DFT results

Q: What does PW6B95-D3(BJ)//ωB97X-D3(BJ) give for the gas-phase silylation Ni(CH2CHCH2)Cp + SiHCl3 → Ni(SiCl3)Cp + CH3CHCH2 (remark: not checked against measurements; part of the path wasn't followed, so the barrier may be higher)?
A: The activation enthalpy at 298 K (from separated reactants, singlet path) is 58.4 kJ/mol.

Task: estimate the PBE0-D3(BJ)//ωB97X-D3(BJ) (ωB97X-V for some structures) result for the gas-phase oxidative-addition pathway from Ru(C6H6) + HF to RuH(C6H6)F (remark: the same calculation in ωB97M-V missed its lab check on activation energies).
Answer: activation enthalpy at 298 K (from separated reactants, triplet path) 28.7 kJ/mol